Within DD-r2SCAN, a substitutional aluminum dopant next to a hydrogen interstitial in cubic diamond (carbon) (ground-state configuration in each charge state) (remark: the pair may not be bound) is found to have a relaxation volume (charge -1, Fermi level at the valence band top) of 15.0 Å³, a relaxation volume (charge -1, Fermi level at the conduction band bottom) of 14.2 Å³, a slope of the formation energy with tensile biaxial strain in the (001) plane (charge -1, Fermi level at the valence band top, minimum over orientations) of -836 meV/%, a slope of the formation energy with tensile biaxial strain in the (001) plane (charge -1, Fermi level at the valence band top, maximum over orientations) of -687 meV/%, a slope of the formation energy with tensile strain under uniaxial stress along [110] (charge -1, Fermi level at the valence band top, minimum over orientations) of -530 meV/% and a slope of the formation energy with tensile strain under uniaxial stress along [110] (charge -1, Fermi level at the valence band top, maximum over orientations) of -292 meV/%.